Calculated properties

crystal; system; method; remark; result
M-phase (P21/c) ZrO₂ (001) film with 2 layers of metal ions and vacuum on both sides; 27 Å² surface cell, 2 H₂O added to each of the top and bottom faces; one-shot HSE06 on r2SCAN+rVV10 orbitals and geometries; "not checked against measurements; sensitive to the arrangement of H; the k-mesh can miss a band edge"; "ionisation energy (mean of both faces) 7.30 eV; electron affinity (mean of both faces) 1.65 eV; computed band gap (counting any surface states) 5.64 eV"
a free-standing (110) film of 6 cation layers cut from tetragonal (P42/nmc) Hf0.5Zr0.5O2; indexed on a 3.6 × 3.6 × 5.2 Å cell, Hf and Zr in alternate planes, bare; one-shot HSE06 on r2SCAN+rVV10 orbitals and geometries; "this method missed its lab check; it may have no barrier to the lower form; only metastable; the k-mesh can miss a band edge"; ionisation energy (from the bulk band edge, mean of both faces) 8.88 eV
a free-standing (110) film of 8 cation layers cut from monoclinic (P21/c) HfO2; at -3% biaxial strain, bare; one-shot HSE06 on r2SCAN+rVV10 orbitals and geometries; "not checked against measurements; the k-mesh can miss a band edge"; "ionisation energy (mean of both faces) 6.68 eV; electron affinity (mean of both faces) 1.45 eV; computed band gap (counting any surface states) 5.23 eV"